Crystal; Symmetry; Case; Theory; Remark; Result
Sn₂InCdO₆; R3; -; DFT-r2SCAN; -; mean atomic volume 13.2 A^3/atom
film of titanium disilicide (010) (Cmcm) on strontium oxide (100) (Fm3̄m); -; -; r2SCAN+rVV10; this method failed a lab check: work of separation; interfacial work of separation 1.98 J m⁻²
Ga₄GeO₈(001) (C2/m) on TaRuSb(110) (F4̄3m); -; -; r2SCAN+rVV10 with HSE06 band edges; -; "valence band lineup (Ga₄GeO₈ measured from TaRuSb) -3.12 eV; conduction band lineup (Ga₄GeO₈ measured from TaRuSb) -0.117 eV"
film of potassium fluoride (100) (Fm3̄m) on boron nitride (110) (F4̄3m); -; -; r2SCAN+rVV10; -; "interfacial work of separation 0.709 J m⁻²; shortest distance across the interface 1.52 Å; potential step due to the interface dipole -4.19 eV"
Hf2Ti3ZnB8; R-3m; -; DFT-r2SCAN; -; "shear modulus of elasticity 174 GPa; modulus of elasticity 407 GPa"
zinc sulfide (110)–titanium digermanide interface; -; -; r2SCAN with HSE06 band edges; "this method failed a lab check: a barrier's change between two contacts on one III–V crystal; this method failed a lab check: a barrier's change between two nitrides or other such compounds on Si or Ge"; "electron Schottky barrier 1.31 eV; hole Schottky barrier 2.05 eV"
Mg₄Bi₂O₉; P3̄c1; partner: Ag(111); r2SCAN+rVV10; -; r2SCAN+rVV10 work of adhesion Wad with Ag(111) 1.69 J m⁻²
R-3m CdCN2(11-20) on Fm-3m Ba2MgWO6(110); -; -; r2SCAN+rVV10 with HSE06 band edges; -; "valence band lineup (CdCN₂ measured from Ba₂MgWO₆) 1.66 eV; conduction band lineup (CdCN₂ measured from Ba₂MgWO₆) 0.965 eV"